Crystal & System & Functional & Remark & Segregation energy from the film's middle (negative if favorable) [eV per Sc] \\
\hline
a free-standing (-111) film of 6 cation layers cut from monoclinic (P21/c) Hf0.5Zr0.5O2 & Hf and Zr in alternate planes, bare, doped with 2 Sc for Hf and 1 O vacancy per 44 Å² cell, dopants in the outermost cation layer & PBEsol on r2SCAN+rVV10 geometries & the same calculation in r2SCAN+rVV10 missed its lab check & -0.638 \\